Simulation summary

A nanosheet of WMoSe₄ (space group C2/m) (N = 2 layers) was studied in rev-vdW-DF2 (remark: doubtful), where its electron band mass equals 1.04 mₑ.
ZnAlGaSe₄ (space group I-4) was studied in PBE, where its electron band mass equals 0.16 mₑ.
Ge₄SSe₃ (space group Pmc2₁) was studied in optB88-vdW, where its electron band mass equals 0.25 mₑ.
LuGaO₃ (space group R3c) was studied in PBE, where its electron band mass equals 0.35 mₑ.
K₂O₆BrCl (space group R3m) was studied in PBEsol, where its electron band mass equals 0.98 mₑ.
Within PBE, ScGa₂Al₃N₆ (space group Cm) is found to have an electron band mass of 0.45 mₑ.
InGa5Al2P6Sb2 (space group Fmm2) was studied in SCAN, where its electron band mass equals 0.13 mₑ.
Within PBE, cubic antiperovskite Na₃OCl is found to have an electron band mass of 0.36 mₑ.